Within ωB97M-V//ωB97X-D3(BJ), dissociative electron attachment to gas-phase MoSF2 yielding S⁻ and MoF2 (remark: not checked against measurements) is found to have a thermochemical threshold energy at 0 K of 2.38 eV.

Within CCSD(T)//ωB97X-D3(BJ), the gas-phase dissociative ionization e⁻ + S(OH)(OEt) → S(OH)⁺ + OEt + 2 e⁻ (remark: not checked against measurements; a structure keeps a stray imaginary mode) is found to have a thermochemical threshold energy at 0 K of 12.22 eV.

the gas-phase dissociative electron attachment e⁻ + NiCl2(C2H4) → NiCl(C2H4) + Cl⁻ was studied in r2SCAN-D4//ωB97X-D3(BJ) (remark: not checked against measurements), where its thermochemical threshold energy at 0 K equals -0.86 eV.

Within CCSD(T)//ωB97X-D3(BJ), the gas-phase dissociative electron attachment e⁻ + tmeda → CH2NMe2⁻ + CH2NMe2 (parent molecule: tetramethylethylenediamine) (remark: not checked against measurements) is found to have a thermochemical threshold energy at 0 K of 3.28 eV.